{"formula": "MgZr₂Pt", "sg": "P4mm, #99", "xc": "r2SCAN+SOC", "calculated energy band gap [eV]": 0.0}
{"formula": "Ag₂CuSnSe₄", "sg": "I-4, #82", "xc": "HISS", "density of electronic states g(E) within roughly 0.4 eV on either side of the Fermi level [states/eV per atom]": 0.473}
{"formula": "SrNiH₆", "sg": "R-3m, #166", "xc": "HSE", "calculated direct gap E_g,dir [eV]": 3.682, "directional harmonic mean hole mass ⟨1/m_h*⟩⁻¹ [m_e]": 0.480}
{"formula": "barium thiosilicate (Ba₂SiS₄)", "sg": "Ama2, #40", "xc": "r²SCAN", "directional harmonic mean hole mass ⟨1/m_h*⟩⁻¹ [m_e]": 1.303}